La6P2Se3S in No. 5 by BEEF-vdW (remark: doubtful: it includes the strain energy of another functional's geometry) → mixing enthalpy with respect to Immm La3PSe2 and Immm La3PS2 3.021 meV atom⁻¹